First-principles data

RPBE-D3//r²SCAN+rVV10 run on hexafluorobutadiene adsorbed on bare InP(110), associative (non-dissociative) adsorption at 0.68 nm⁻² (remark: the same calculation in r2SCAN+rVV10 missed its lab check) finished: E_slab+ads − E_slab − E_ads,free = -0.83 eV
RPBE//rev-vdW-DF2 run on atomic I adsorbed on Co/Si-terminated CoSi(100) (remark: the same calculation in rev-vdW-DF2 missed its lab check) finished: chemisorption or physisorption energy (negative if bound) = -2.19 eV, E_form using HI gas and H2 gas as references = -1.15 eV
r²SCAN+rVV10 run on HNEt2 adsorbed on Si0.5Ge0.5(100)-(2×1), with one H on each dimer atom, associative (non-dissociative) adsorption at 0.82 nm⁻² (remark: not checked against measurements; one random arrangement of the alloy) finished: E_slab+ads − E_slab − E_ads,free = -0.38 eV
HSE06-D3//r²SCAN+rVV10 run on Si(NMe2)4 adsorbed on hydroxylated α-Al2O3(0001), with 15.3 bridging OH per nm², coverage 0.73 per nm², intact (remark: not checked against measurements) finished: E_slab+ads − E_slab − E_ads,free = -1.02 eV
rev-vdW-DF2 run on SiO adsorbed on Si-terminated PtSi(011) (axes b < a < c) (remark: this method missed its lab check) finished: chemisorption or physisorption energy (negative if bound) = -2.61 eV, formation energy taking H2O(g), SiH4(g) and H2(g) as reference states = -1.30 eV
optB88-vdW//rev-vdW-DF2 run on SiCl3N(CH3)2 adsorbate on the silicon-terminated (112) face of tetragonal-phase WSi2 (remark: the same calculation in rev-vdW-DF2 missed its lab check) finished: chemisorption or physisorption energy (negative if bound) = -1.05 eV, ΔE_form against gas-phase CH4, NH3, SiH4, HCl and H2 = -2.27 eV
rev-vdW-DF2//r²SCAN+rVV10 run on SiH(NMe2)3 adsorbed on amorphous Si3N4 with 4.3 NH2 and 4.3 NH per nm², associative (non-dissociative) adsorption at 0.86 nm⁻² (remark: not checked against measurements; one small patch, and a learned potential made the glass; the surface is metastable, as it has a lower form) finished: E_slab+ads − E_slab − E_ads,free = -0.70 eV
HSE06-D3//r²SCAN+rVV10 run on SiHMe3 adsorbed on amorphous InGaZnO4 with 6.9 OH per nm², associative (non-dissociative) adsorption at 0.86 nm⁻² (remark: not checked against measurements; one small patch, and a learned potential made the glass; the surface is metastable, as it has a lower form) finished: E_slab+ads − E_slab − E_ads,free = -0.69 eV
r²SCAN+rVV10//rev-vdW-DF2 run on CH3C(CH3)O adsorbed on Ni(111) (remark: the same calculation in rev-vdW-DF2 missed its lab check) finished: chemisorption or physisorption energy (negative if bound) = -1.10 eV, formation energy taking CH4(g), H2O(g) and H2(g) as reference states = 2.14 eV
rev-vdW-DF2//r²SCAN+rVV10 run on Hf(NMe2)4 adsorbed on a free sheet of graphene, coverage 0.77 per nm², intact (remark: not checked against measurements) finished: E_slab+ads − E_slab − E_ads,free = -0.63 eV
rev-vdW-DF2 run on surface-bound HCN on aluminum-terminated θ-CuAl2(001) (remark: this method missed its lab check; the surface itself rearranges) finished: chemisorption or physisorption energy (negative if bound) = -1.70 eV, formation energy taking CH4(g), NH3(g) and H2(g) as reference states = 1.51 eV
ωB97M-V//r²SCAN+rVV10 run on In(acac)3 adsorbed on bare wurtzite ZnO(10-10), associative (non-dissociative) adsorption at 0.54 nm⁻² (remark: not checked against measurements; partly dissociated, with a bond stretched by over 18%) finished: E_slab+ads − E_slab − E_ads,free = -4.26 eV
HSE06-D3//r²SCAN+rVV10 run on InCl3 on mono-H-terminated Si(100)-(2×1), both dimer atoms carrying one H each, associative (non-dissociative) adsorption at 0.85 nm⁻² (remark: not checked against measurements; counts from the monomer, though the vapour can be largely dimers; at best metastable, as a reacted form is lower in r2SCAN+rVV10) finished: E_slab+ads − E_slab − E_ads,free = -0.89 eV
HSE06-D3//r²SCAN+rVV10 run on SiF4 adsorbed on bare anatase TiO2(101), coverage 0.86 per nm², intact (remark: not checked against measurements; at best metastable, as a reacted form is lower in r2SCAN+rVV10) finished: E_slab+ads − E_slab − E_ads,free = -0.69 eV
rev-vdW-DF2 run on atomic Cl adsorbed on Si-terminated CoSi2(111) precovered with 16.1 Si per nm², cell cross-section 1.12 nm^2 (remark: this method missed its lab check on clean surfaces) finished: chemisorption or physisorption energy (negative if bound) = -3.54 eV, adsorption energy relative to that on the clean surface (positive = destabilized) = -0.32 eV
RPBE-D3//r²SCAN+rVV10 run on HfCl4 adsorbed on bare rutile GeO2(110), coverage 0.93 per nm², intact (remark: not checked against measurements; depends on the slab's thickness) finished: E_slab+ads − E_slab − E_ads,free = -1.54 eV
rev-vdW-DF2//r²SCAN+rVV10 run on Si2H6 adsorbed on AlN(0001) with NH2 on 3/4 of the top Al atoms and NH3 on the remaining 1/4, associative (non-dissociative) adsorption at 1.00 nm⁻² (remark: not checked against measurements; the slab has an unscreened polarization field) finished: E_slab+ads − E_slab − E_ads,free = -0.30 eV
RPBE run on PH3 adsorbed on clean cubic TaN(100) (distorted), associative (non-dissociative) adsorption at 0.65 nm⁻² (remark: the same calculation in r2SCAN+rVV10 missed its lab check; the thin slab distorts; the surface is metastable, as it has a lower form) finished: E_slab+ads − E_slab − E_ads,free = -0.38 eV
r²SCAN+rVV10 run on 1,3-dimethylimidazol-2-ylidene adsorbed on bare monoclinic WO3(001), coverage 0.92 per nm², intact (remark: a self-trapped state could be lower; the gap nearly closes, so it's sensitive to the cell and method) finished: E_slab+ads − E_slab − E_ads,free = -3.07 eV
RPBE//rev-vdW-DF2 run on C2H4 adsorbate on the silicon-terminated (112) face of tetragonal-phase MoSi2 (remark: the same calculation in rev-vdW-DF2 missed its lab check) finished: chemisorption or physisorption energy (negative if bound) = -0.71 eV, E_form using CH4 gas and H2 gas as references = 1.71 eV
HSE06-D3//r²SCAN+rVV10 run on Sc(MeCp)3 adsorbed on α-cristobalite SiO2(101) with 4.9 single silanols per nm², associative (non-dissociative) adsorption at 0.61 nm⁻² (remark: the same calculation in r2SCAN+rVV10 missed its lab check; partly dissociated, with a bond stretched by over 18%) finished: E_slab+ads − E_slab − E_ads,free = -1.23 eV
RPBE//rev-vdW-DF2 run on NH3 adsorbed on Mo(321) precovered with 7.2 F per nm², 1.11 nm² cell (remark: the same calculation in rev-vdW-DF2 missed its lab check on clean surfaces) finished: chemisorption or physisorption energy (negative if bound) = -0.84 eV, adsorption energy relative to that on the clean surface (positive = destabilized) = -0.08 eV
RPBE//rev-vdW-DF2 run on N2H4 adsorbed on Ru(0001) precovered with 1.3 (EtCp) per nm², 1.59 nm² cell (remark: the same calculation in rev-vdW-DF2 missed its lab check on clean surfaces) finished: chemisorption or physisorption energy (negative if bound) = -0.51 eV
r²SCAN+rVV10 run on CCl4 adsorption complex on clean Cu(111), associative (non-dissociative) adsorption at 1.14 nm⁻² (remark: this method missed its lab check; at best metastable, as a reacted form is lower in r2SCAN+rVV10) finished: E_slab+ads − E_slab − E_ads,free = -0.56 eV